Computed values

NiMg2H4 [P-421c] / r2SCAN, without spin-orbit coupling, averaged at 300 K / direction-averaged hole mass: 0.96 mₑ
SbSBr [Pmmn] / r2SCAN+D4, averaged at 300 K / direction-averaged hole mass: 0.20 mₑ
Ga3BO6 [Pnma] / r2SCAN, averaged at 300 K / direction-averaged hole mass: 4.44 mₑ
BeZn3Te4 [I-42m] / r2SCAN, averaged at 300 K / direction-averaged hole mass: 0.501 mₑ
Pb3BaSe4 [Pm-3m] / r2SCAN+rVV10, averaged at 300 K / direction-averaged hole mass: 0.21 mₑ
trigonal Mg3As2 / a calculation of effective masses (r2SCAN on HSE06's structure, without spin-orbit coupling) / direction-averaged hole mass: 0.32 mₑ / m*_DOS,e: 0.72 mₑ / minimum directional electron effective mass: 0.25 mₑ / effective electron mass mn* in the direction of largest mass: 0.35 mₑ / energy separation to the next conduction band at the CBM: 3.73 eV / hole DOS mass: 0.60 mₑ
InAg3Se2I2 [P-4m2] / r2SCAN+rVV10, averaged at 300 K / direction-averaged hole mass: 0.79 mₑ
AlZnAsSe [Pmm2] / a calculation of effective masses (r2SCAN on HSE06's structure, without spin-orbit coupling) / direction-averaged hole mass: 0.41 mₑ / m*_DOS,e: 0.18 mₑ / minimum directional electron effective mass: 0.15 mₑ / effective electron mass mn* in the direction of largest mass: 0.23 mₑ / energy separation to the next conduction band at the CBM: 0.83 eV / hole DOS mass: 1.50 mₑ
SnSr3SeS3 [Cm] / a calculation of effective masses (r2SCAN on HSE06's structure, without spin-orbit coupling) / direction-averaged hole mass: 0.24 mₑ / m*_DOS,e: 1.01 mₑ / minimum directional electron effective mass: 0.09 mₑ / effective electron mass mn* in the direction of largest mass: 24.98 mₑ / energy separation to the next conduction band at the CBM: 0.36 eV / hole DOS mass: 0.71 mₑ
PbSrS2 [I41/amd] / r2SCAN, averaged at 300 K / direction-averaged hole mass: 0.37 mₑ
Hg4As2BrCl [Pmma] / r2SCAN+rVV10, averaged at 300 K / direction-averaged hole mass: 0.46 mₑ
La2ZnO4 [I4/mmm] / r2SCAN, averaged at 300 K / direction-averaged hole mass: 0.71 mₑ
MnCuTlSe2 [I-4m2] / r2SCAN, averaged at 300 K / direction-averaged hole mass: 1.01 mₑ
ordered In0.5Ga0.5Se0.5S0.5 [P63mc] / r2SCAN, averaged at 300 K / direction-averaged hole mass: 0.39 mₑ
CdSrGeO4 [I-4] / a calculation of effective masses (r2SCAN on HSE06's structure, without spin-orbit coupling) / direction-averaged hole mass: 2.07 mₑ / m*_DOS,e: 0.38 mₑ / minimum directional electron effective mass: 0.37 mₑ / effective electron mass mn* in the direction of largest mass: 0.41 mₑ / energy separation to the next conduction band at the CBM: 2.93 eV / hole DOS mass: 2.00 mₑ
CaGa2P2 [P63/mmc] / r2SCAN+rVV10, averaged at 300 K / direction-averaged hole mass: 0.19 mₑ